Relaxed structures from a DFT study of Ru(MeCp)2 adsorbed on Ru(0001) precovered with 1.3 (MeCp) per nm²

They can include metastable forms and reference structures, such as a clean host or a free molecule. Learned potentials proposed many of the starting structures, and made any amorphous part.

A slab (C24H28Ru101), relaxed in rev-vdW-DF2 with the first 50 atoms held:
153
Lattice="13.5531 0 0 -6.7765 11.7373 0 0 0 30" pbc="T T F"
Ru 0 1.565 6
Ru 2.711 1.565 6
Ru 5.421 1.565 6
Ru 8.132 1.565 6
Ru 10.842 1.565 6
Ru -1.355 3.912 6
Ru 1.355 3.912 6
Ru 4.066 3.912 6
Ru 6.777 3.912 6
Ru 9.487 3.912 6
Ru -2.711 6.26 6
Ru 0 6.26 6
Ru 2.711 6.26 6
Ru 5.421 6.26 6
Ru 8.132 6.26 6
Ru -4.066 8.607 6
Ru -1.355 8.607 6
Ru 1.355 8.607 6
Ru 4.066 8.607 6
Ru 6.776 8.607 6
Ru -5.421 10.955 6
Ru -2.711 10.955 6
Ru 0 10.955 6
Ru 2.711 10.955 6
Ru 5.421 10.955 6
Ru 1.355 0.782 8.138
Ru 4.066 0.782 8.138
Ru 6.777 0.782 8.138
Ru 9.487 0.782 8.138
Ru 12.198 0.782 8.138
Ru 0 3.13 8.138
Ru 2.711 3.13 8.138
Ru 5.421 3.13 8.138
Ru 8.132 3.13 8.138
Ru 10.843 3.13 8.138
Ru -1.355 5.477 8.138
Ru 1.355 5.477 8.138
Ru 4.066 5.477 8.138
Ru 6.777 5.477 8.138
Ru 9.487 5.477 8.138
Ru -2.711 7.825 8.138
Ru 0 7.825 8.138
Ru 2.711 7.825 8.138
Ru 5.421 7.825 8.138
Ru 8.132 7.825 8.138
Ru -4.066 10.172 8.138
Ru -1.355 10.172 8.138
Ru 1.355 10.172 8.138
Ru 4.066 10.172 8.138
Ru 6.777 10.172 8.138
Ru -0.006 1.564 10.269
Ru 2.71 1.565 10.279
Ru 5.423 1.564 10.271
Ru 8.138 1.564 10.275
Ru 10.849 1.566 10.285
Ru -1.355 3.914 10.274
Ru 1.355 3.912 10.278
Ru 4.069 3.917 10.28
Ru 6.773 3.906 10.254
Ru 9.486 3.914 10.277
Ru -2.714 6.261 10.28
Ru 0.002 6.258 10.287
Ru 2.711 6.258 10.283
Ru 5.425 6.255 10.279
Ru 8.126 6.265 10.257
Ru -4.061 8.618 10.257
Ru -1.355 8.61 10.275
Ru 1.353 8.616 10.272
Ru 4.066 8.608 10.273
Ru 6.782 8.609 10.28
Ru -5.418 10.945 10.273
Ru -2.714 10.953 10.268
Ru -0.002 10.952 10.26
Ru 2.713 10.956 10.267
Ru 5.428 10.957 10.281
Ru 4.063 0.766 12.306
Ru 9.531 0.815 12.344
Ru 12.16 0.752 12.334
Ru 5.418 3.139 12.321
Ru 8.127 3.112 12.331
Ru 10.835 3.107 12.327
Ru -1.34 5.495 12.33
Ru 1.358 5.515 12.335
Ru 4.065 5.488 12.335
Ru 9.509 5.469 12.349
Ru -2.696 7.849 12.327
Ru -0.016 7.78 12.328
Ru 2.725 7.803 12.333
Ru 5.38 7.851 12.325
Ru -4.076 10.18 12.331
Ru 4.104 10.162 12.335
Ru 6.772 10.18 12.338
Ru 1.354 0.765 12.37
Ru 6.761 0.802 12.368
Ru -0.022 3.144 12.369
Ru 2.736 3.143 12.365
Ru 6.759 5.473 12.406
Ru 8.132 7.838 12.42
Ru -1.362 10.169 12.446
Ru 1.375 10.153 12.367
C 1.371 2.115 14.248
H 1.325 0.955 14.277
C 1.093 11.598 14.419
C 6.535 0.426 14.492
C 7.977 5.018 14.455
C 9.312 5.63 14.481
C 6.961 6.041 14.522
C 9.072 7.084 14.479
C 7.657 7.347 14.533
C -0.414 9.81 14.523
C 1.032 10.14 14.498
C -1.18 11.025 14.549
H 8.767 0.415 14.721
H 3.591 2.409 14.749
H -0.818 2.572 14.76
C 2.579 2.814 14.76
C 0.221 2.902 14.766
H 7.815 3.988 14.79
H -3.724 7.789 14.835
H -0.77 8.861 14.931
H 6.332 1.374 14.997
H 5.992 5.892 15.001
H 7.223 8.235 14.992
H -2.179 11.106 14.981
H 10.519 3.952 15.118
H -2.166 5.508 15.079
H 1.979 8.289 15.108
H 3.36 5.734 15.226
H 3.04 9.713 15.188
C 10.418 5.033 15.315
C 2.007 9.365 15.35
C 0.742 4.035 15.492
C 2.17 3.987 15.502
H 0.137 4.824 15.933
H -4.611 10.527 15.87
H 7.17 10.59 15.872
C 3.098 5.024 16.037
H 4.032 4.574 16.405
H 10.217 5.172 16.396
H 1.762 9.486 16.423
Ru 1.377 2.183 16.484
C -5.494 10.624 16.521
H 2.633 5.596 16.852
H -5.522 9.742 17.184
C 1.321 0.151 17.317
H 3.522 0.526 17.595
H 12.698 0.646 17.59
C 2.496 0.837 17.783
C 0.186 0.899 17.785
C 0.654 2.03 18.531
C 2.09 1.992 18.529
H 2.75 2.707 19.015
H 0.031 2.777 19.016

A slab (C24H28Ru101), relaxed in rev-vdW-DF2 with the first 50 atoms held:
153
Lattice="13.5531 0 0 -6.7765 11.7373 0 0 0 30" pbc="T T F"
Ru 0 1.565 6
Ru 2.711 1.565 6
Ru 5.421 1.565 6
Ru 8.132 1.565 6
Ru 10.842 1.565 6
Ru -1.355 3.912 6
Ru 1.355 3.912 6
Ru 4.066 3.912 6
Ru 6.777 3.912 6
Ru 9.487 3.912 6
Ru -2.711 6.26 6
Ru 0 6.26 6
Ru 2.711 6.26 6
Ru 5.421 6.26 6
Ru 8.132 6.26 6
Ru -4.066 8.607 6
Ru -1.355 8.607 6
Ru 1.355 8.607 6
Ru 4.066 8.607 6
Ru 6.776 8.607 6
Ru -5.421 10.955 6
Ru -2.711 10.955 6
Ru 0 10.955 6
Ru 2.711 10.955 6
Ru 5.421 10.955 6
Ru 1.355 0.782 8.138
Ru 4.066 0.782 8.138
Ru 6.777 0.782 8.138
Ru 9.487 0.782 8.138
Ru 12.198 0.782 8.138
Ru 0 3.13 8.138
Ru 2.711 3.13 8.138
Ru 5.421 3.13 8.138
Ru 8.132 3.13 8.138
Ru 10.843 3.13 8.138
Ru -1.355 5.477 8.138
Ru 1.355 5.477 8.138
Ru 4.066 5.477 8.138
Ru 6.777 5.477 8.138
Ru 9.487 5.477 8.138
Ru -2.711 7.825 8.138
Ru 0 7.825 8.138
Ru 2.711 7.825 8.138
Ru 5.421 7.825 8.138
Ru 8.132 7.825 8.138
Ru -4.066 10.172 8.138
Ru -1.355 10.172 8.138
Ru 1.355 10.172 8.138
Ru 4.066 10.172 8.138
Ru 6.777 10.172 8.138
Ru 6.776 3.911 10.244
Ru -0.002 1.561 10.268
Ru 2.712 1.562 10.277
Ru 5.423 1.566 10.273
Ru 8.14 1.566 10.264
Ru 10.848 1.568 10.284
Ru -1.353 3.919 10.283
Ru 1.357 3.912 10.277
Ru 4.063 3.92 10.282
Ru 9.492 3.922 10.268
Ru -2.713 6.258 10.29
Ru 0.002 6.258 10.285
Ru 2.707 6.258 10.282
Ru 5.416 6.261 10.274
Ru 8.13 6.26 10.266
Ru -4.064 8.611 10.277
Ru -1.36 8.61 10.269
Ru 1.355 8.618 10.27
Ru 4.068 8.611 10.268
Ru 6.776 8.61 10.28
Ru -5.42 10.947 10.274
Ru -0.001 10.946 10.257
Ru -2.714 10.954 10.261
Ru 2.715 10.956 10.271
Ru 5.43 10.958 10.277
Ru 4.07 0.766 12.303
Ru 6.767 0.79 12.347
Ru 9.54 0.793 12.336
Ru 12.163 0.754 12.331
Ru 5.416 3.135 12.319
Ru 10.851 3.104 12.323
Ru -1.339 5.506 12.334
Ru 1.356 5.512 12.336
Ru 4.042 5.506 12.329
Ru -2.706 7.84 12.333
Ru -0.01 7.785 12.324
Ru 2.725 7.81 12.33
Ru 5.39 7.849 12.331
Ru 8.141 7.854 12.329
Ru -4.072 10.153 12.336
Ru 4.106 10.166 12.337
Ru 6.774 10.165 12.342
Ru 1.362 0.768 12.371
Ru -0.014 3.144 12.364
Ru 2.741 3.139 12.365
Ru 8.147 3.146 12.353
Ru 6.746 5.498 12.395
Ru -1.361 10.168 12.446
Ru 1.372 10.154 12.371
Ru 9.505 5.498 12.451
C 1.439 2.066 14.239
H 1.388 0.896 14.261
C 6.925 4.449 14.444
C 1.093 11.599 14.4
C 6.543 0.454 14.469
C 8.173 3.669 14.457
C 7.24 5.856 14.495
C 8.714 5.971 14.536
C -0.447 9.839 14.528
C 1.005 10.145 14.501
C -1.19 11.068 14.537
C 9.279 4.651 14.559
H 8.778 0.402 14.7
H 3.658 2.338 14.749
H -0.74 2.509 14.747
C 2.649 2.748 14.769
C 0.296 2.843 14.772
H 5.97 4.038 14.787
H 10.934 3.319 14.933
H 6.582 6.608 14.933
H -0.822 8.904 14.948
H 6.355 1.401 14.982
H 8.234 2.744 15.043
H 9.219 6.838 14.967
H -2.189 11.169 14.965
H 1.924 8.285 15.129
H -2.226 5.049 15.157
H 3.005 9.695 15.201
C 10.541 4.29 15.289
H 3.463 5.634 15.295
C 1.967 9.363 15.362
C 2.243 3.902 15.541
C 0.815 3.955 15.527
H -4.806 10.379 15.734
H 6.984 10.554 15.798
H 0.212 4.738 15.984
C 3.172 4.927 16.098
H 10.329 4.177 16.371
H 1.719 9.495 16.434
C -5.659 10.519 16.417
Ru 1.436 2.074 16.473
H 4.09 4.467 16.493
H 2.695 5.504 16.903
H 7.83 9.625 17.06
C 1.267 0.018 17.244
H 3.497 0.234 17.457
H 12.694 0.652 17.607
C 2.501 0.609 17.69
C 0.202 0.827 17.772
C 2.2 1.763 18.486
C 0.772 1.898 18.537
H 2.924 2.413 18.973
H 0.22 2.67 19.067

A slab (C24H28Ru101), relaxed in rev-vdW-DF2 with the first 50 atoms held:
153
Lattice="13.5531 0 0 -6.7765 11.7373 0 0 0 30" pbc="T T F"
Ru 0 1.565 6
Ru 2.711 1.565 6
Ru 5.421 1.565 6
Ru 8.132 1.565 6
Ru 10.842 1.565 6
Ru -1.355 3.912 6
Ru 1.355 3.912 6
Ru 4.066 3.912 6
Ru 6.777 3.912 6
Ru 9.487 3.912 6
Ru -2.711 6.26 6
Ru 0 6.26 6
Ru 2.711 6.26 6
Ru 5.421 6.26 6
Ru 8.132 6.26 6
Ru -4.066 8.607 6
Ru -1.355 8.607 6
Ru 1.355 8.607 6
Ru 4.066 8.607 6
Ru 6.776 8.607 6
Ru -5.421 10.955 6
Ru -2.711 10.955 6
Ru 0 10.955 6
Ru 2.711 10.955 6
Ru 5.421 10.955 6
Ru 1.355 0.782 8.138
Ru 4.066 0.782 8.138
Ru 6.777 0.782 8.138
Ru 9.487 0.782 8.138
Ru 12.198 0.782 8.138
Ru 0 3.13 8.138
Ru 2.711 3.13 8.138
Ru 5.421 3.13 8.138
Ru 8.132 3.13 8.138
Ru 10.843 3.13 8.138
Ru -1.355 5.477 8.138
Ru 1.355 5.477 8.138
Ru 4.066 5.477 8.138
Ru 6.777 5.477 8.138
Ru 9.487 5.477 8.138
Ru -2.711 7.825 8.138
Ru 0 7.825 8.138
Ru 2.711 7.825 8.138
Ru 5.421 7.825 8.138
Ru 8.132 7.825 8.138
Ru -4.066 10.172 8.138
Ru -1.355 10.172 8.138
Ru 1.355 10.172 8.138
Ru 4.066 10.172 8.138
Ru 6.777 10.172 8.138
Ru 6.776 3.911 10.243
Ru -0.002 1.561 10.269
Ru 2.712 1.562 10.277
Ru 5.422 1.566 10.273
Ru 8.14 1.566 10.264
Ru 10.848 1.568 10.284
Ru -1.353 3.92 10.282
Ru 1.357 3.912 10.276
Ru 4.063 3.92 10.281
Ru 9.492 3.922 10.268
Ru -2.713 6.258 10.29
Ru 0.002 6.258 10.285
Ru 2.707 6.259 10.282
Ru 5.416 6.261 10.274
Ru 8.13 6.26 10.266
Ru -4.064 8.612 10.277
Ru -1.36 8.611 10.269
Ru 1.355 8.619 10.269
Ru 4.068 8.611 10.268
Ru 6.776 8.61 10.28
Ru -5.42 10.948 10.275
Ru -0.001 10.946 10.257
Ru -2.714 10.954 10.261
Ru 2.715 10.956 10.271
Ru 5.43 10.958 10.277
Ru 4.07 0.766 12.303
Ru 6.767 0.79 12.346
Ru 9.54 0.793 12.336
Ru 12.164 0.755 12.332
Ru 5.417 3.135 12.319
Ru 10.851 3.104 12.323
Ru -1.34 5.507 12.334
Ru 1.355 5.513 12.336
Ru 4.042 5.506 12.328
Ru -2.706 7.841 12.333
Ru -0.01 7.785 12.324
Ru 2.725 7.811 12.33
Ru 5.391 7.85 12.331
Ru 8.141 7.854 12.329
Ru -4.072 10.154 12.336
Ru 4.106 10.166 12.337
Ru 6.774 10.166 12.343
Ru 1.363 0.767 12.372
Ru -0.014 3.145 12.363
Ru 2.741 3.14 12.365
Ru 8.148 3.146 12.353
Ru 6.746 5.499 12.394
Ru -1.36 10.169 12.446
Ru 1.373 10.154 12.371
Ru 9.505 5.498 12.451
C 1.446 2.082 14.246
H 1.396 0.917 14.272
C 6.925 4.447 14.444
C 1.095 11.599 14.4
C 6.545 0.455 14.469
C 8.173 3.668 14.457
C 7.239 5.855 14.495
C 8.712 5.971 14.536
C -0.445 9.839 14.528
C 1.006 10.145 14.501
C -1.189 11.069 14.537
C 9.278 4.651 14.559
H 8.781 0.401 14.7
H 3.664 2.363 14.752
H -0.734 2.528 14.751
C 2.655 2.775 14.763
C 0.301 2.866 14.768
H 5.97 4.036 14.787
H 10.933 3.319 14.935
H 6.58 6.606 14.934
H -0.822 8.904 14.948
H 6.358 1.402 14.981
H 8.235 2.743 15.042
H 9.217 6.838 14.967
H -2.187 11.17 14.966
H 1.924 8.284 15.128
H -2.226 5.049 15.157
H 3.469 5.668 15.242
H 3.006 9.693 15.2
C 10.541 4.29 15.29
C 1.968 9.362 15.362
C 2.248 3.941 15.517
C 0.82 3.993 15.502
H -4.729 10.435 15.819
H 0.216 4.782 15.945
H 7.058 10.582 15.859
C 3.175 4.976 16.057
H 10.328 4.18 16.372
H 1.721 9.494 16.434
Ru 1.446 2.131 16.482
H 4.092 4.523 16.464
C -5.592 10.574 16.489
H 2.695 5.569 16.849
H 7.905 9.691 17.148
C 1.307 0.091 17.294
H 3.531 0.35 17.516
H 12.721 0.694 17.63
C 2.528 0.711 17.735
C 0.225 0.891 17.799
C 2.202 1.876 18.506
C 0.771 1.987 18.545
H 2.91 2.549 18.982
H 0.202 2.76 19.055

A slab (C24H28Ru101), relaxed in rev-vdW-DF2 with the first 50 atoms held:
153
Lattice="13.5531 0 0 -6.7765 11.7373 0 0 0 30" pbc="T T F"
Ru 0 1.565 6
Ru 2.711 1.565 6
Ru 5.421 1.565 6
Ru 8.132 1.565 6
Ru 10.842 1.565 6
Ru -1.355 3.912 6
Ru 1.355 3.912 6
Ru 4.066 3.912 6
Ru 6.777 3.912 6
Ru 9.487 3.912 6
Ru -2.711 6.26 6
Ru 0 6.26 6
Ru 2.711 6.26 6
Ru 5.421 6.26 6
Ru 8.132 6.26 6
Ru -4.066 8.607 6
Ru -1.355 8.607 6
Ru 1.355 8.607 6
Ru 4.066 8.607 6
Ru 6.776 8.607 6
Ru -5.421 10.955 6
Ru -2.711 10.955 6
Ru 0 10.955 6
Ru 2.711 10.955 6
Ru 5.421 10.955 6
Ru 1.355 0.782 8.138
Ru 4.066 0.782 8.138
Ru 6.777 0.782 8.138
Ru 9.487 0.782 8.138
Ru 12.198 0.782 8.138
Ru 0 3.13 8.138
Ru 2.711 3.13 8.138
Ru 5.421 3.13 8.138
Ru 8.132 3.13 8.138
Ru 10.843 3.13 8.138
Ru -1.355 5.477 8.138
Ru 1.355 5.477 8.138
Ru 4.066 5.477 8.138
Ru 6.777 5.477 8.138
Ru 9.487 5.477 8.138
Ru -2.711 7.825 8.138
Ru 0 7.825 8.138
Ru 2.711 7.825 8.138
Ru 5.421 7.825 8.138
Ru 8.132 7.825 8.138
Ru -4.066 10.172 8.138
Ru -1.355 10.172 8.138
Ru 1.355 10.172 8.138
Ru 4.066 10.172 8.138
Ru 6.777 10.172 8.138
Ru -0.006 1.565 10.269
Ru 2.708 1.567 10.28
Ru 5.419 1.567 10.265
Ru 8.128 1.557 10.282
Ru 10.847 1.566 10.285
Ru -1.355 3.915 10.274
Ru 1.355 3.913 10.278
Ru 4.069 3.917 10.28
Ru 6.771 3.908 10.256
Ru 9.486 3.915 10.277
Ru -2.714 6.261 10.28
Ru 0.003 6.26 10.288
Ru 2.711 6.259 10.282
Ru 5.425 6.255 10.278
Ru 8.126 6.264 10.259
Ru -4.062 8.621 10.253
Ru -1.351 8.615 10.277
Ru 1.358 8.611 10.265
Ru 4.063 8.61 10.274
Ru 6.781 8.61 10.277
Ru -5.42 10.946 10.271
Ru -2.72 10.96 10.262
Ru 0 10.953 10.266
Ru 2.714 10.952 10.263
Ru 5.426 10.957 10.28
Ru 4.062 0.764 12.311
Ru 9.532 0.798 12.33
Ru 12.159 0.754 12.335
Ru 5.42 3.142 12.325
Ru 8.13 3.104 12.325
Ru 10.834 3.109 12.327
Ru -1.341 5.495 12.328
Ru 1.359 5.514 12.336
Ru 4.066 5.488 12.333
Ru -2.694 7.847 12.322
Ru 0 7.785 12.324
Ru 2.727 7.809 12.336
Ru 5.38 7.85 12.322
Ru -4.086 10.181 12.327
Ru 4.097 10.162 12.337
Ru 6.769 10.181 12.335
Ru 1.353 0.765 12.369
Ru 6.776 0.8 12.37
Ru -0.022 3.145 12.371
Ru 2.736 3.142 12.365
Ru 6.764 5.473 12.415
Ru 9.506 5.471 12.352
Ru 8.136 7.844 12.414
Ru -1.371 10.171 12.421
Ru 1.37 10.163 12.415
C 1.368 2.118 14.246
H 1.324 0.958 14.277
C 6.815 0.376 14.491
C 7.941 5.077 14.464
C 9.286 5.671 14.481
C 6.94 6.112 14.525
C 9.062 7.128 14.474
C 7.651 7.409 14.531
C 0.714 9.824 14.534
C -0.764 9.861 14.528
C -1.159 11.247 14.474
C 1.185 11.178 14.489
H 3.589 2.415 14.742
H -0.82 2.574 14.766
C 2.577 2.819 14.754
C 0.219 2.905 14.769
H 7.767 4.059 14.813
H -3.727 7.827 14.83
H -2.123 11.605 14.848
H 2.169 11.486 14.854
H 5.966 5.978 14.997
H 7.228 8.306 14.98
H 1.282 8.994 14.957
H -1.367 9.076 14.986
H 10.466 3.982 15.144
H -2.199 5.524 15.103
H 6.057 2.287 15.209
H 3.348 5.747 15.224
C 10.376 5.066 15.332
C 6.85 1.553 15.438
H 7.821 2.067 15.369
C 0.742 4.037 15.493
C 2.17 3.991 15.498
H -4.675 10.535 15.841
H 0.137 4.825 15.937
H 7.107 10.595 15.916
C 3.101 5.027 16.03
H 4.041 4.576 16.381
H 10.166 5.215 16.41
H 6.72 1.215 16.485
Ru 1.385 2.187 16.483
C -5.532 10.63 16.528
H 2.646 5.587 16.859
H -5.53 9.748 17.192
C 1.314 0.157 17.321
H 3.525 0.503 17.56
H 12.703 0.682 17.63
C 2.506 0.828 17.766
C 0.197 0.922 17.806
C 0.693 2.047 18.541
C 2.128 1.99 18.516
H 2.807 2.697 18.988
H 0.091 2.805 19.036

A slab (C24H28Ru101), relaxed in rev-vdW-DF2 with the first 50 atoms held:
153
Lattice="13.5531 0 0 -6.7765 11.7373 0 0 0 30" pbc="T T F"
Ru 0 1.565 6
Ru 2.711 1.565 6
Ru 5.421 1.565 6
Ru 8.132 1.565 6
Ru 10.842 1.565 6
Ru -1.355 3.912 6
Ru 1.355 3.912 6
Ru 4.066 3.912 6
Ru 6.777 3.912 6
Ru 9.487 3.912 6
Ru -2.711 6.26 6
Ru 0 6.26 6
Ru 2.711 6.26 6
Ru 5.421 6.26 6
Ru 8.132 6.26 6
Ru -4.066 8.607 6
Ru -1.355 8.607 6
Ru 1.355 8.607 6
Ru 4.066 8.607 6
Ru 6.776 8.607 6
Ru -5.421 10.955 6
Ru -2.711 10.955 6
Ru 0 10.955 6
Ru 2.711 10.955 6
Ru 5.421 10.955 6
Ru 1.355 0.782 8.138
Ru 4.066 0.782 8.138
Ru 6.777 0.782 8.138
Ru 9.487 0.782 8.138
Ru 12.198 0.782 8.138
Ru 0 3.13 8.138
Ru 2.711 3.13 8.138
Ru 5.421 3.13 8.138
Ru 8.132 3.13 8.138
Ru 10.843 3.13 8.138
Ru -1.355 5.477 8.138
Ru 1.355 5.477 8.138
Ru 4.066 5.477 8.138
Ru 6.777 5.477 8.138
Ru 9.487 5.477 8.138
Ru -2.711 7.825 8.138
Ru 0 7.825 8.138
Ru 2.711 7.825 8.138
Ru 5.421 7.825 8.138
Ru 8.132 7.825 8.138
Ru -4.066 10.172 8.138
Ru -1.355 10.172 8.138
Ru 1.355 10.172 8.138
Ru 4.066 10.172 8.138
Ru 6.777 10.172 8.138
Ru 10.844 1.565 10.245
Ru 0.001 1.566 10.277
Ru 2.716 1.566 10.27
Ru 5.418 1.566 10.264
Ru 8.132 1.566 10.273
Ru -1.361 3.92 10.267
Ru 1.363 3.914 10.26
Ru 4.06 3.907 10.273
Ru 6.778 3.914 10.282
Ru 9.479 3.91 10.265
Ru -2.717 6.266 10.291
Ru -0.004 6.267 10.274
Ru 2.706 6.254 10.273
Ru 5.421 6.263 10.285
Ru 8.124 6.263 10.27
Ru -4.065 8.616 10.265
Ru -1.355 8.61 10.274
Ru 1.349 8.61 10.264
Ru 4.071 8.607 10.28
Ru 6.776 8.608 10.271
Ru -5.417 10.951 10.287
Ru -2.714 10.953 10.274
Ru 0.002 10.959 10.277
Ru 2.711 10.952 10.282
Ru 5.419 10.951 10.273
Ru 1.368 0.741 12.329
Ru 12.214 0.745 12.326
Ru 4.07 0.792 12.324
Ru 6.757 0.803 12.323
Ru -0.007 3.114 12.336
Ru 5.407 3.128 12.325
Ru -1.385 5.522 12.332
Ru 4.099 5.497 12.321
Ru 6.753 5.497 12.332
Ru 9.49 5.518 12.326
Ru -2.719 7.806 12.335
Ru 0.01 7.822 12.328
Ru 2.71 7.842 12.33
Ru 5.427 7.828 12.345
Ru 8.135 7.83 12.34
Ru 1.377 10.137 12.325
Ru 4.078 10.135 12.337
Ru -4.095 10.174 12.339
Ru 6.772 10.173 12.342
Ru 9.487 0.756 12.391
Ru 8.1 3.142 12.447
Ru 10.818 3.136 12.356
Ru 1.376 5.491 12.385
Ru -1.346 10.181 12.394
Ru 2.717 3.123 12.458
H -1.939 9.657 14.117
C 0.302 4.555 14.43
C 8.93 1.031 14.495
C 10.298 1.49 14.452
C 8.072 2.236 14.531
C 1.749 2.714 14.531
C 10.32 2.958 14.462
C 0.33 3.1 14.458
C 1.656 5.062 14.513
C 8.91 3.404 14.558
C 2.567 3.894 14.601
H -0.577 5.147 14.713
C -1.198 10.332 14.711
H 11.141 0.879 14.789
H 8.627 0.084 14.945
H 2.065 1.743 14.922
H 9.122 5.545 14.898
H 7.066 2.22 14.957
H -0.444 2.509 14.951
H 11.085 3.495 15.036
H 1.898 6.006 15.008
H 4.275 0.387 15.146
H 4.457 4.85 15.08
H 4.471 3.077 15.237
H 7.485 4.915 15.193
H 0.428 8.845 15.212
C 8.556 4.675 15.282
C 3.853 3.977 15.381
C -0.138 9.731 15.496
C -1.683 11.473 15.458
H -4.318 8.333 15.551
H 8.808 4.574 16.356
H 3.628 4.078 16.461
H -2.289 6.783 16.464
C -3.784 8.465 16.493
C -0.896 11.616 16.648
Ru -1.969 9.687 16.661
C 0.056 10.536 16.662
C -2.702 7.654 16.971
H 6.464 1.823 17.359
C -4.008 9.506 17.449
H -4.761 10.286 17.373
H 0.804 10.368 17.435
C 5.79 0.994 17.639
H 4.768 1.398 17.69
C -2.249 8.186 18.227
H -0.414 7.099 18.514
C -3.065 9.336 18.516
H 6.078 0.657 18.645
C -1.19 7.603 19.108
H -2.981 9.962 19.402
H -0.707 8.38 19.715
H -1.622 6.858 19.798
